{"compound": "Mg2LuSbO6", "space_group": "R3", "method": "SevenNet-0 (machine-learned potential)", "polycrystalline shear modulus in the Voigt-Reuss-Hill approximation [GPa]": 76.75, "Hill Young's modulus EH [GPa]": 196.6, "elastic modulus C11 [GPa]": 257.8, "elastic modulus C12 [GPa]": 109.2, "elastic modulus C13 [GPa]": 95.52, "elastic modulus C33 [GPa]": 233.3}
{"compound": "BaIn4Bi2", "space_group": "C2/m", "method": "PET-OMAD-S (machine-learned potential)", "remark": "doubtful: it relaxed to a cell whose proportions differ from the given one's by over 8%", "polycrystalline shear modulus in the Voigt-Reuss-Hill approximation [GPa]": 14.07, "Hill Young's modulus EH [GPa]": 36.88, "Poisson's ratio (Voigt–Reuss–Hill average)": 0.310, "longitudinal wave velocity of the polycrystalline aggregate [km/s]": 2.542, "polycrystalline transverse sound velocity [km/s]": 1.333, "Debye temperature from elastic constants [K]": 142.2}
{"compound": "rhombohedral MgSn2Sb2", "space_group": "R-3m", "system": "using the MgSn2As2 cell parameters", "method": "PET-MAD-S 1.6 (machine-learned potential)", "polycrystalline shear modulus in the Voigt-Reuss-Hill approximation [GPa]": 35.63, "Hill Young's modulus EH [GPa]": 94.48, "elastic modulus C11 [GPa]": 139.9, "elastic modulus C12 [GPa]": 56.45, "elastic modulus C13 [GPa]": 78.04, "elastic modulus C33 [GPa]": 110.0}
{"compound": "monoclinic ordered Hg0.4Cd0.6Se0.6Te0.4", "space_group": "Cm", "method": "Stillinger-Weber (force field)", "polycrystalline shear modulus in the Voigt-Reuss-Hill approximation [GPa]": 21.70, "Hill Young's modulus EH [GPa]": 56.59, "Poisson's ratio (Voigt–Reuss–Hill average)": 0.304, "longitudinal wave velocity of the polycrystalline aggregate [km/s]": 3.371, "polycrystalline transverse sound velocity [km/s]": 1.790, "Debye temperature from elastic constants [K]": 191.3}
{"compound": "Au4Bi3Sb", "space_group": "I4/mmm", "method": "PET-OMat-S (machine-learned potential)", "polycrystalline shear modulus in the Voigt-Reuss-Hill approximation [GPa]": 15.09, "Hill Young's modulus EH [GPa]": 42.40, "elastic modulus C11 [GPa]": 142.7, "elastic modulus C12 [GPa]": 39.57, "elastic modulus C13 [GPa]": 40.05, "elastic modulus C33 [GPa]": 145.2}
{"compound": "monoclinic C14H8O2", "space_group": "P2_1/c", "method": "PET-OMAD-S+D3(BJ) (machine-learned potential)", "polycrystalline shear modulus in the Voigt-Reuss-Hill approximation [GPa]": 3.70, "Hill Young's modulus EH [GPa]": 9.97, "Poisson's ratio (Voigt–Reuss–Hill average)": 0.348}
{"compound": "cubic HfNi4Zn", "space_group": "F-43m", "method": "PET-OMat-S (machine-learned potential)", "polycrystalline shear modulus in the Voigt-Reuss-Hill approximation [GPa]": 78.27, "Hill Young's modulus EH [GPa]": 203.0, "elastic modulus C11 [GPa]": 247.2, "elastic modulus C12 [GPa]": 126.4, "elastic modulus C44 [GPa]": 93.10, "Poisson's ratio (Voigt–Reuss–Hill average)": 0.297}
{"compound": "Sr2LuInTe4", "space_group": "P2/m", "method": "PBEsol", "polycrystalline shear modulus in the Voigt-Reuss-Hill approximation [GPa]": 21.78, "Hill Young's modulus EH [GPa]": 54.41, "Poisson's ratio (Voigt–Reuss–Hill average)": 0.249, "longitudinal wave velocity of the polycrystalline aggregate [km/s]": 3.274, "polycrystalline transverse sound velocity [km/s]": 1.893, "Debye temperature from elastic constants [K]": 194.4}
{"compound": "CsCaP", "space_group": "P4/nmm", "method": "r²SCAN", "polycrystalline shear modulus in the Voigt-Reuss-Hill approximation [GPa]": 12.73, "Hill Young's modulus EH [GPa]": 32.44, "elastic modulus C11 [GPa]": 51.00, "elastic modulus C12 [GPa]": 8.42, "elastic modulus C13 [GPa]": 15.45}
{"compound": "trigonal RuPt6Ag3", "space_group": "P3m1", "method": "MACE-MPA-0 (machine-learned potential)", "polycrystalline shear modulus in the Voigt-Reuss-Hill approximation [GPa]": 47.03, "Hill Young's modulus EH [GPa]": 129.9, "elastic modulus C11 [GPa]": 309.0, "elastic modulus C12 [GPa]": 162.4, "elastic modulus C13 [GPa]": 112.8, "elastic modulus C33 [GPa]": 256.6}
{"compound": "hexagonal ordered ScP0.5Sb0.5", "space_group": "P6_3/mmc", "method": "PET-OMat-S (machine-learned potential)", "polycrystalline shear modulus in the Voigt-Reuss-Hill approximation [GPa]": 42.03, "Hill Young's modulus EH [GPa]": 106.8, "elastic modulus C11 [GPa]": 109.8, "elastic modulus C12 [GPa]": 46.78, "elastic modulus C13 [GPa]": 64.67, "elastic modulus C33 [GPa]": 137.9}
{"compound": "orthorhombic Cu2ZnZrS4", "space_group": "Pmn2_1", "method": "PET-OMat-S+D3(BJ) (machine-learned potential)", "polycrystalline shear modulus in the Voigt-Reuss-Hill approximation [GPa]": 15.59, "Hill Young's modulus EH [GPa]": 43.94, "Poisson's ratio (Voigt–Reuss–Hill average)": 0.409, "longitudinal wave velocity of the polycrystalline aggregate [km/s]": 4.802, "polycrystalline transverse sound velocity [km/s]": 1.883, "Debye temperature from elastic constants [K]": 236.3}
{"compound": "tetragonal V2Ru", "space_group": "I4/mmm", "method": "PET-OMat-S (machine-learned potential)", "polycrystalline shear modulus in the Voigt-Reuss-Hill approximation [GPa]": 104.7, "Hill Young's modulus EH [GPa]": 271.3, "elastic modulus C11 [GPa]": 378.0, "elastic modulus C12 [GPa]": 154.7, "elastic modulus C13 [GPa]": 138.8, "elastic modulus C33 [GPa]": 376.0}
{"compound": "tetragonal AgCuAlInS4", "space_group": "I-4", "method": "PBEsol", "polycrystalline shear modulus in the Voigt-Reuss-Hill approximation [GPa]": 23.67, "Hill Young's modulus EH [GPa]": 64.39, "elastic modulus C11 [GPa]": 96.78, "elastic modulus C12 [GPa]": 69.84, "elastic modulus C13 [GPa]": 65.76}
{"compound": "hexagonal SbSeBr", "space_group": "P6_3mc", "method": "r²SCAN+D3(BJ)", "polycrystalline shear modulus in the Voigt-Reuss-Hill approximation [GPa]": 13.08, "Hill Young's modulus EH [GPa]": 33.25, "elastic modulus C11 [GPa]": 59.66, "elastic modulus C12 [GPa]": 23.37, "elastic modulus C13 [GPa]": 11.29}
{"compound": "tetragonal Ag2Bi2O2SSe", "space_group": "P4mm", "method": "SevenNet-l3i5+D3(BJ) (machine-learned potential)", "polycrystalline shear modulus in the Voigt-Reuss-Hill approximation [GPa]": 27.42, "Hill Young's modulus EH [GPa]": 74.73, "elastic modulus C11 [GPa]": 141.4, "elastic modulus C12 [GPa]": 82.18, "elastic modulus C13 [GPa]": 67.06, "elastic modulus C33 [GPa]": 112.4}
{"compound": "orthorhombic Pt5Al7", "space_group": "Amm2", "method": "EAM (force field)", "polycrystalline shear modulus in the Voigt-Reuss-Hill approximation [GPa]": 48.75, "Hill Young's modulus EH [GPa]": 132.8, "Poisson's ratio (Voigt–Reuss–Hill average)": 0.361, "longitudinal wave velocity of the polycrystalline aggregate [km/s]": 4.617, "polycrystalline transverse sound velocity [km/s]": 2.151, "Debye temperature from elastic constants [K]": 290.5}
{"compound": "tetragonal ScMnGe", "space_group": "P4/nmm", "method": "SevenNet-l3i5 (machine-learned potential)", "polycrystalline shear modulus in the Voigt-Reuss-Hill approximation [GPa]": 32.20, "Hill Young's modulus EH [GPa]": 86.57, "relative energy E_rel (reference: P-62m structure) [meV/atom]": -2.13, "Poisson's ratio (Voigt–Reuss–Hill average)": 0.344, "longitudinal wave velocity of the polycrystalline aggregate [km/s]": 4.904, "polycrystalline transverse sound velocity [km/s]": 2.389}
{"compound": "tetragonal Pt4Cu3Al", "space_group": "I4/mmm", "method": "MACE-MPA-0 (machine-learned potential)", "polycrystalline shear modulus in the Voigt-Reuss-Hill approximation [GPa]": 67.21, "Hill Young's modulus EH [GPa]": 179.9, "elastic modulus C11 [GPa]": 263.2, "elastic modulus C12 [GPa]": 137.7, "elastic modulus C13 [GPa]": 166.5, "elastic modulus C33 [GPa]": 209.1}
{"compound": "L12 AgCu3", "system": "using the PdCu3 cell parameters", "method": "PET-MAD-S 1.6 (machine-learned potential)", "polycrystalline shear modulus in the Voigt-Reuss-Hill approximation [GPa]": 52.48, "Hill Young's modulus EH [GPa]": 141.3, "elastic modulus C11 [GPa]": 189.8, "elastic modulus C12 [GPa]": 134.1, "elastic modulus C44 [GPa]": 80.15, "Poisson's ratio (Voigt–Reuss–Hill average)": 0.346}
{"compound": "W3Mo4", "space_group": "I4/mmm", "method": "r²SCAN", "polycrystalline shear modulus in the Voigt-Reuss-Hill approximation [GPa]": 137.5, "Hill Young's modulus EH [GPa]": 356.6, "elastic modulus C11 [GPa]": 510.4, "elastic modulus C12 [GPa]": 188.7, "elastic modulus C13 [GPa]": 178.6, "elastic modulus C33 [GPa]": 517.1}
{"compound": "rhombohedral ordered NaTa0.5Nb0.5O3", "space_group": "R3", "method": "MACE-MPA-0 (machine-learned potential)", "polycrystalline shear modulus in the Voigt-Reuss-Hill approximation [GPa]": 57.67, "Hill Young's modulus EH [GPa]": 147.4, "elastic modulus C11 [GPa]": 208.4, "elastic modulus C12 [GPa]": 68.77, "elastic modulus C13 [GPa]": 64.16, "elastic modulus C33 [GPa]": 186.7}
{"compound": "Pd5PbP", "space_group": "P4/mmm", "method": "PET-OMAD-S (machine-learned potential)", "polycrystalline shear modulus in the Voigt-Reuss-Hill approximation [GPa]": 46.34, "Hill Young's modulus EH [GPa]": 126.6, "elastic modulus C11 [GPa]": 216.5, "elastic modulus C12 [GPa]": 161.7, "elastic modulus C13 [GPa]": 113.0, "elastic modulus C33 [GPa]": 217.8}
{"compound": "orthorhombic ordered Hg0.75Cd0.25S0.5Se0.5", "space_group": "Cmm2", "method": "PET-MAD-S 1.6 (machine-learned potential)", "polycrystalline shear modulus in the Voigt-Reuss-Hill approximation [GPa]": 13.41, "Hill Young's modulus EH [GPa]": 36.97, "Poisson's ratio (Voigt–Reuss–Hill average)": 0.378, "longitudinal wave velocity of the polycrystalline aggregate [km/s]": 3.123, "polycrystalline transverse sound velocity [km/s]": 1.383, "Debye temperature from elastic constants [K]": 153.6}
{"compound": "rhombohedral ZnSnO3", "space_group": "R32", "method": "SevenNet-l3i5 (machine-learned potential)", "polycrystalline shear modulus in the Voigt-Reuss-Hill approximation [GPa]": 48.67, "Hill Young's modulus EH [GPa]": 131.8, "elastic modulus C11 [GPa]": 242.0, "elastic modulus C12 [GPa]": 136.7, "elastic modulus C13 [GPa]": 95.35, "elastic modulus C33 [GPa]": 227.8}
{"compound": "AgCu2PTe4", "space_group": "I-42m", "method": "WC", "polycrystalline shear modulus in the Voigt-Reuss-Hill approximation [GPa]": 17.92, "Hill Young's modulus EH [GPa]": 48.88, "elastic modulus C11 [GPa]": 76.54, "elastic modulus C12 [GPa]": 54.36, "elastic modulus C13 [GPa]": 52.62, "elastic modulus C33 [GPa]": 67.79}
{"compound": "Ba2CaMoO6", "space_group": "I4/m", "method": "PBEsol", "polycrystalline shear modulus in the Voigt-Reuss-Hill approximation [GPa]": 44.50, "Hill Young's modulus EH [GPa]": 119.0, "elastic modulus C11 [GPa]": 195.8, "elastic modulus C12 [GPa]": 84.65, "elastic modulus C13 [GPa]": 76.46}
{"compound": "triclinic Li2MgI4", "space_group": "P-1", "method": "PET-MAD-S 1.6 (machine-learned potential)", "polycrystalline shear modulus in the Voigt-Reuss-Hill approximation [GPa]": 12.71, "Hill Young's modulus EH [GPa]": 31.39, "Γ-point frequency of the computational cell's topmost phonon branch [cm⁻¹]": 294.2, "energy relative to the Cmmm ordering [meV/atom]": 30.96, "Poisson's ratio (Voigt–Reuss–Hill average)": 0.235, "longitudinal wave velocity of the polycrystalline aggregate [km/s]": 2.939}
{"compound": "3R-WS2", "space_group": "R3m", "measured": "WS2 (P63/mmc): Young's modulus 302.4 GPa (monolayer)", "method": "GFN1-xTB (tight binding)", "remark": "doubtful: it relaxed to a cell whose proportions differ from the given one's by over 8%", "polycrystalline shear modulus in the Voigt-Reuss-Hill approximation [GPa]": 38.56, "Hill Young's modulus EH [GPa]": 95.87, "E − E_2H [meV/atom]": -1.13, "Poisson's ratio (Voigt–Reuss–Hill average)": 0.243}
{"compound": "orthorhombic SiCoGe", "space_group": "Pnma", "method": "MACE-MPA-0 (machine-learned potential)", "polycrystalline shear modulus in the Voigt-Reuss-Hill approximation [GPa]": 43.96, "Hill Young's modulus EH [GPa]": 118.3, "Poisson's ratio (Voigt–Reuss–Hill average)": 0.346, "longitudinal wave velocity of the polycrystalline aggregate [km/s]": 5.504, "polycrystalline transverse sound velocity [km/s]": 2.673, "Debye temperature from elastic constants [K]": 367.9}
{"compound": "tetragonal H4Pb2CuO4I2", "space_group": "P4mm", "method": "SevenNet-l3i5 (machine-learned potential)", "polycrystalline shear modulus in the Voigt-Reuss-Hill approximation [GPa]": 10.54, "Hill Young's modulus EH [GPa]": 27.70, "elastic modulus C11 [GPa]": 49.22, "elastic modulus C12 [GPa]": 17.48, "elastic modulus C13 [GPa]": 13.86, "elastic modulus C33 [GPa]": 38.02}
{"compound": "trigonal ordered In0.5Ga0.5P0.25Sb0.75", "space_group": "P3m1", "method": "PET-OMat-S (machine-learned potential)", "polycrystalline shear modulus in the Voigt-Reuss-Hill approximation [GPa]": 19.56, "Hill Young's modulus EH [GPa]": 50.83, "elastic modulus C11 [GPa]": 66.22, "elastic modulus C12 [GPa]": 32.09, "elastic modulus C13 [GPa]": 24.46, "elastic modulus C33 [GPa]": 85.98}